rhombohedral VCl3 (R-3)
functional: vdW-DF2
D(E) averaged from about 0.2 eV below to about 0.2 eV above E_F: 0.951 states/eV per atom
spin polarisation of the electronic states near the Fermi level: 100 %
largest local magnetic moment (spin contribution): 1.880 μB

(110) cubic RhMnSb surface (F-43m), 6.4 Å thick film
functional: HSE06
D(E) averaged from about 0.2 eV below to about 0.2 eV above E_F: 0.380 states/eV per atom
largest local magnetic moment (spin contribution): 4.488 μB